Computed values

HSE06+D3 gives Hf₂PtSe₄TeS (Cm, No. 8) (remark: doubtful: the cell and its end members may not have kept one structure) a formation energy referenced to the Cm phases of Hf₂PtSe₄Te₂ and Hf₂PtSe₄S₂ of -21.55 meV/atom.